A C atom (in a molecule with no bond to the surface; bonded to 3 H and N; one of 4 alike) of intact adsorbed SiMe2(NMe2)2 on amorphous SiO$_2$ with 4.1 OH groups/nm² (adsorbed at an areal density of 0.69/nm²) was studied in HSE06 ΔSCF on r2SCAN+rVV10 geometries (remark: its lab check passed, but had no case like this; one small patch, and a learned potential made the glass; the surface is metastable, as it has a lower form), where its C 1s BE (vs. E$_{vac}$ of the adsorbate-free surface, one-point calibration to experiment) equals 291.44 eV.